crystal, symmetry, system, functional, remark, result
wurtzite GaN, P63mc, "Co on Ga's site, in its lowest form at each charge", HSE06, not checked against measurements, "trace of the relaxation volume tensor for q = +1, EF at the VBM -0.1 Å3; relaxation volume at charge +1, Fermi level at the bottom of the conduction band 6.0 Å3; sensitivity of the defect formation energy to biaxial tensile strain in the (001) plane, charge state +1, electron chemical potential at the VBM -24 meV/%; strain sensitivity of the charged-state formation energy at the VBM, q = +1, uniaxial tensile stress along [100], signed per unit tensile strain -8 meV/%"
Zr4Al3, P6/mmm, off-center Cl on Al's site, r²SCAN, it's magnetic in only some functionals, point-defect relaxation volume from a 189-site supercell calculation 7.9 Å3; d_min(defect–Zr) 2.50 angstrom; distance of the Cl defect atom from the centre of its site 0.97 angstrom
wurtzite AlN, P63mc, "Sn on Al's site, in its lowest form at each charge", DD-r2SCAN, not checked against measurements, "trace of the relaxation volume tensor for q = +1, EF at the VBM 7.5 Å3; relaxation volume at charge +1, Fermi level at the bottom of the conduction band 14.5 Å3; sensitivity of the defect formation energy to biaxial tensile strain in the (001) plane, charge state +1, electron chemical potential at the VBM -44 meV/%; strain sensitivity of the charged-state formation energy at the VBM, q = +1, uniaxial tensile stress along [100], signed per unit tensile strain -16 meV/%"
beta-silicon nitride, -, "interstitial Rh (Rhᵢ), in its lowest form at each charge", DD-r2SCAN, not checked against measurements, "trace of the relaxation volume tensor for q = +1, EF at the VBM 3.1 Å3; relaxation volume at charge +1, Fermi level at the bottom of the conduction band 5.3 Å3"
4H-SiC, P63mc, "Sc on Si's site, in its lowest form at each charge", DD-r2SCAN, not checked against measurements, "trace of the relaxation volume tensor for q = -1, EF at the VBM 9.9 Å3; relaxation volume at charge -1, Fermi level at the bottom of the conduction band 9.4 Å3; sensitivity of the defect formation energy to biaxial tensile strain in the (001) plane, charge state -1, electron chemical potential at the VBM -278 meV/%; strain sensitivity of the charged-state formation energy at the VBM, q = -1, uniaxial tensile stress along [100], signed per unit tensile strain -111 meV/%"
zircon (ZrSiO₄), -, "Zr vacancy (VZr), in its lowest form at each charge", r²SCAN, a doubtful state; not checked against measurements, "trace of the relaxation volume tensor for q = -4, EF at the VBM 13.1 Å3; relaxation volume at charge -4, Fermi level at the bottom of the conduction band -4.5 Å3; sensitivity of the defect formation energy to biaxial tensile strain in the (001) plane, charge state -4, electron chemical potential at the VBM -151 meV/%; strain sensitivity of the charged-state formation energy at the VBM, q = -4, uniaxial tensile stress along [100], signed per unit tensile strain -72 meV/%"
diamond cubic Si, Fd-3m, "interstitial Ru, in its lowest form at each charge", DD-r2SCAN, -, "trace of the relaxation volume tensor for q = -1, EF at the VBM -0.4 Å3; relaxation volume at charge -1, Fermi level at the bottom of the conduction band 2.3 Å3; sensitivity of the defect formation energy to biaxial tensile strain in the (001) plane, charge state -1, electron chemical potential at the VBM 3 meV/%; strain sensitivity of the charged-state formation energy at the VBM, q = -1, uniaxial tensile stress along [110], signed per unit tensile strain 1 meV/%"
α-quartz silicon dioxide, -, "substitutional Cu on the Si site (CuSi), in its lowest form at each charge", HSE06, not checked against measurements, "trace of the relaxation volume tensor for q = -2, EF at the VBM 12.9 Å3; relaxation volume at charge -2, Fermi level at the bottom of the conduction band -20.8 Å3"
Si2N2O, Cmc21, "interstitial H next to interstitial H, in its lowest form at each charge", DD-r2SCAN, the pair may not be bound; not checked against measurements, "trace of the relaxation volume tensor for q = +2, EF at the VBM -5.5 Å3; relaxation volume at charge +2, Fermi level at the bottom of the conduction band 14.7 Å3; sensitivity of the defect formation energy to biaxial tensile strain in the (001) plane, charge state +2, electron chemical potential at the VBM 94 meV/%; strain sensitivity of the charged-state formation energy at the VBM, q = +2, uniaxial tensile stress along [100], signed per unit tensile strain 40 meV/%"
rutile stannic oxide, -, "F-vacancy pair (FO–VSn), in its lowest form at each charge", DD-r2SCAN, not checked against measurements, "trace of the relaxation volume tensor for q = -3, EF at the VBM 8.4 Å3; relaxation volume at charge -3, Fermi level at the bottom of the conduction band -17.5 Å3; sensitivity of the defect formation energy to biaxial tensile strain in the (001) plane, charge state -3, electron chemical potential at the VBM -202 meV/%; strain sensitivity of the charged-state formation energy at the VBM, q = -3, uniaxial tensile stress along [100], signed per unit tensile strain -40 meV/%"
NiSi, Pnma, "H migration by the interstitial mechanism, at the highest saddle for diffusion along [010], H next to 2 Ni and 1 Si", r²SCAN, "rough, from a coarse k-mesh", relaxation volume 4.5 Å3
α-Al2O3, R-3c, "C on O's site next to interstitial H, in its lowest form at each charge", HSE06, not checked against measurements, relaxation volume in charge state 0 6.5 Å3
tetragonal molybdenum disilicide, -, substitutional Cr on the Mo site (CrMo), RPBE, not checked against measurements, relaxation volume -4.2 Å3; slope of the defect formation energy versus biaxial strain in the (001) plane (tensile positive) 80 meV/%; strain derivative of the defect formation energy under uniaxial tension along [100] 30 meV/%
Al2 Sc1, Fd3̄m, Sc-on-Al antisite defect (ScAl), r²SCAN, -, point-defect relaxation volume from a 96-site supercell calculation 12.2 Å3
rutile GeO2, P42/mnm, "Si on Ge's site next to a vacancy of Ge, in its lowest form at each charge", DD-r2SCAN, not checked against measurements, "trace of the relaxation volume tensor for q = -3, EF at the VBM 3.7 Å3; relaxation volume at charge -3, Fermi level at the bottom of the conduction band -21.3 Å3"
cubic boron nitride, -, "C-H pair (C(B)–Hᵢ), in its lowest form at each charge", r²SCAN, not checked against measurements, "trace of the relaxation volume tensor for q = -2, EF at the VBM 10.9 Å3; relaxation volume at charge -2, Fermi level at the bottom of the conduction band 9.9 Å3; biaxial strain coefficient of the defect formation energy ((001) plane, tensile positive), lowest value over all orientations, charge state -2, Fermi energy at the valence-band edge -534 meV/%; (dE_f/dε_∥)_max over orientations, (001) biaxial strain, tension positive, q = -2, EF = E_VBM -193 meV/%; dE_f/dε for uniaxial stress ∥ [110] (ε > 0 in tension, q = -2, EF = E_VBM, min. over orientations) -330 meV/%; max. dE_f/dε over orientations (uniaxial stress ∥ [110], tensile ε > 0, q = -2, EF = E_VBM) 21 meV/%"